Calculated properties

Formula, Symmetry, Case, Functional, Theoretical bandgap [eV]
In2Al2PSb3, "P-4m2, #115", -, DD-PBE0, 0.84
Pb3Sn3SeS5, "Cm, #8", -1.5% biaxial strain in the (100) plane, HSE06, 0.85